DFT results

We ran optB88-vdW on rev-vdW-DF2 geometries on an ordered monolayer of the thiol C8H18S (R-SH → RS* + ½ H2, R = octyl) on adsorbate-free Ni(111) surface (molecules packed at 5.5 per nm², 2 to a cell) (remark: not checked against measurements; uncertain by about 0.2 μB) and found that its Δμ_spin of the ferromagnetic slab (coated − uncoated) is -0.3 μB per molecule. We ran rev-vdW-DF2 on r2SCAN+rVV10 geometries on the reaction Zr-O + H2 → Zr-H + H-O of one molecule with one Zr-O bond in a-Zr2Al2O7 (at one representative 2.17 Å Zr–O bond, attacked Zr coordinated by 7 O, leaving O by 1 Al and 2 Zr at 97° and 107° to that bond) (remark: not checked against measurements; a learned potential made the glass; the search is unsure in glasses with a metal) and found that its E(pre-reaction complex) − E(empty glass) − E(free molecule) is 0.60 eV. We ran r2SCAN meta-GGA on an O atom (bonded to 2 Ga and 1 Zn; 2.86 Å from the defect) at an O vacancy holding one H (charge -1; as H on metal; the missing O was bonded to 2 Ga and 1 Zn; nearest metals Ga at 1.2 Å, Ga at 1.8 Å, Zn at 2.1 Å, Ga at 3.4 Å and Ga at 3.7 Å) in amorphous Ga-Zn mixed oxide with a molar Ga-to-Zn ratio of 1:1 (remark: such values missed their lab check; a learned potential made the glass; metals trap two of the electrons) and found that its oxygen-17 quadrupolar coupling C_Q is 5.12 MHz and its EFG asymmetry parameter η is 0.74. When one impact of a neutral 25 eV Ar atom on unterminated amorphous InGaZnO4 (incidence along the surface normal, lateral distance 1.57 Å to the Ga atom 1.9 Å below the top and 1.76 Å to the O atom 2.2 Å below the top, slab temperature 0 K) is calculated with PBEsol on r2SCAN geometries (remark: not checked against measurements; one trajectory, not a mean; a learned potential made the glass), the long-term energy change, relaxed Ar-bearing slab and sputtered species at rest, relative to the intact slab plus the free Ar projectile is 1.83 eV. When Mg_C–C_i in diamond (C) (net charge -2, C1 with pseudo-Cs symmetry) is calculated with r2SCAN meta-GGA (remark: the defect has a further local mode, which wasn't calculated), the mean separation of the defect's carbon atom from 2 neighbouring carbon atoms is 1.534 angstrom and the net μ_spin is 0 Bohr magnetons. We ran LDA on r2SCAN+rVV10 geometries on a short-circuited Hf(0001)/wurtzite Zn0.67Mg0.33O(0001)/Hf(0001) capacitor (single-domain film of 8 cation layers, zigzag-chain ordering of the minority cation, hcp Hf coherently strained to the film) (remark: not checked against measurements; an interface reacted; a band edge is near the Fermi level in r2SCAN+rVV10, so carriers may spill into the film) and found that its out-of-plane electric field Ez inside the film (negative if antiparallel to P) is 0.7 MV/cm. When the reaction O-H* + AlMe3 → O-AlMe2* + CH4 (first ligand exchange) on Si(111), with one OH on each top Si atom (A_cell = 1.15 nm²) is calculated with r2SCAN+rVV10, the change in zero-point energy from the adsorbed initial state to the transition state is -0.10 eV, the ΔZPE (separated reactants → transition state) is -0.01 eV, the ZPE correction to the pre-reaction adsorption energy is 0.09 eV and the ZPE correction to the reaction energy from separated reactants to separated products is 0.07 eV. We ran r2SCAN meta-GGA on Si on Al's site next to a vacancy of N in wurtzite AlN [P63mc] (net spin 1 μB at charge +3 and 0 μB at charge +2, in a metastable form at charge +3) (remark: one charge is never the lowest (negative U); the pair isn't bound at some charges; one charge would lose its carrier to a band; from an extrapolated curve; such barriers missed their lab check, and real ones can be far lower) and found that its Marcus barrier for hole capture in charge state +2 is 0.31 eV. When a metal–ferroelectric–metal stack (P4mm PbZr0.5Ti0.5O3 (001) film, RhAl (001) electrodes with Rh termination, short-circuited) (17 cation planes thick, ending in (Zr,Ti)O2, ordered alloy, CsCl-type RhAl strained to fit the film, abrupt single-domain model, at the interface that the polarization points toward) is calculated with r2SCAN+rVV10 (remark: not checked against measurements; the electrode is strained by up to 5.2%), the areal density of O(film)–Rh(electrode) contacts is 12.6 per nm², the closest O(film)···Rh(electrode) contact is 2.20 angstrom, the interatomic distance averaged over O(film)···Rh(electrode) contacts is 2.20 angstrom, the areal density of Ti(film)–Rh(electrode) contacts is 12.6 per nm², the closest Ti(film)···Rh(electrode) contact is 2.74 angstrom and the interatomic distance averaged over Ti(film)···Rh(electrode) contacts is 2.74 angstrom. We ran ωB97X-D3(BJ) on an intermediate of the gas-phase protolysis Si(CH3)3(N(CH3)2) + HBr → SiBr(CH3)3 + HN(CH3)2 (singlet PES, new H–N bond alongside the initial Si–N bond, without any other reacting bonds) and found that its silicon–nitrogen distance for the bond that the reaction cleaves is 1.84 angstrom, its Mayer bond order of the Si–N bond broken in the reaction is 0.81, its hydrogen–bromine distance for the bond that the reaction cleaves is 1.93 angstrom, its Mayer bond order of the H–Br bond broken in the reaction is 0.52, its r_Si–Br (bond formed during the reaction) is 3.84 angstrom and its Mayer bond index of the Si-Br bond that the reaction creates is 0.04. We ran PBE0-D3(BJ)/SMD//B3LYP-D4 on HF-mediated In–O bond scission in the In2O3 model cluster In(OH)F(H2O)-OIn(OH)2(H2O) in water (pathway with the entering group first bound to the metal, at 1 M etchant with 3 more explicit waters) (remark: this method missed its lab check; the change with temperature is unreliable; the metal has fewer neighbors than in many solids, so may react far more easily than its film; the metal may hold too few waters; ωB97M-V's barriers on metals are below measured ones; forms with a further bridge, which can be much lower, were left out) and found that its log10(k_Eyring/s⁻¹) per bond at 80 °C with 1 mol/L etchant is 6.6. We ran rev-vdW-DF2//r2SCAN+rVV10 on MoO2Cl2 on GaN(0001) with 0.75 Cl per top Ga atom (associative (non-dissociative) adsorption at 0.95 nm⁻²) (remark: not checked against measurements; distant slab atoms move, so it may depend on the cell's size; the slab has an unscreened polarization field) and found that its adsorbate binding energy Eb (more negative = stronger binding) is -0.40 eV. When P on N's site in Ta3N5 [Cmcm] (on the 8f site with 4 Ta neighbours at a mean 2.12 Å) is calculated with r2SCAN with HSE06 band edges, the (4+/2+) level relative to the valence band maximum is 1.74 eV and the (4+/2+) level's depth below the conduction band minimum is 0.53 eV. We ran r2SCAN+rVV10 on the etch step (*O)3Si(OSi(CH3)3) + HCl(g) → (*O)3SiCl + Si(CH3)3(OH)(g) (HCl replacing OSi(CH3)3) on a-SiO2 with 2.1 OSiMe3/nm² and 2.1 OH/nm² (reacting Si initially has O nearest neighbors at 1.59, 1.61, 1.65 and 1.65 Å and loses its bond to the one at 1.59 Å, 1.45 nm² cell) (remark: one patch of a glass that a learned potential made; one site of one small amorphous model; the saddle covers only a later part of the step) and found that its change in surface-normal dipole per cell at the TS vs. the pre-reaction surface (outward positive) is 0.13 e Å. We ran PBE0-D3(BJ)/SMD//B3LYP-D4 on HF + Ga(OH)2(NHGaF2(H2O))(H2O) = Ga(OH)2(NH2)(H2O) + GaF3(H2O) (aqueous, left to right) (un-ionized molecules at 1 M in pure water, without explicit solvation) (remark: checked against only a few measurements; the continuum hydrates HF too weakly) and found that its reaction free energy at 25 °C is -27.6 kJ mol⁻¹. We ran r2SCAN on r2SCAN+rVV10 geometries on a surface Ir atom (bonded to O and 9 Ir, and to Sn of the adsorbate; 1.1 Å below the adsorbate-free surface's top heavy atom) beside intact adsorbed SnCl4 on Ir(111), with a quarter layer of O in fcc hollows (2×2) (coverage 0.98 per nm²) (remark: at best metastable, as a reacted form is lower) and found that its atoms-in-molecules (AIM) charge on Ir in the ground state is 0.03 e and its final-state Bader charge of Ir, including the core-hole charge is -0.13 e.